Compound & Space group & Case & Theory & Result \\
\hline
magnesium germanium phosphide & I$\bar{4}$2d, #122 & - & DFT (r2SCAN) & unit-cell parameter a 5.759 angstrom; lattice parameter c 10.61 angstrom \\
Sc3GaN4 & Pmmm & Si substituting for N (site 4 of 5), 12.5% Si & DFT (r2SCAN) & unit-cell parameter a 3.200 angstrom; cell parameter along the b axis 4.397 angstrom; lattice parameter c 14.51 angstrom; ⟨d⟩ from the doped site to its 6 NNs 2.834 angstrom; relative variation of the volume per atom 16.62 % \\
NbSe$_5$Te$_3$W$_3$ & P3m1, #156 & phosphorus incorporated on the selenium sublattice (site 3 of 5), substituted fraction x = 1/15 & r2SCAN+rVV10 & unit-cell parameter a 3.398 angstrom; lattice parameter c 27.08 angstrom; ⟨d⟩ from the doped site to its 3 NNs 2.420 angstrom; relative variation of the volume per atom -0.813 % \\
AsLaORu & P4/nmm, #129 & zirconium incorporated on the lanthanum sublattice, with 25% zirconium & DFT (r2SCAN) & unit-cell parameter a 4.102 angstrom; lattice parameter c 8.175 angstrom; ⟨d⟩ from the doped site to its 4 NNs 2.092 angstrom; relative variation of the volume per atom -5.653 % \\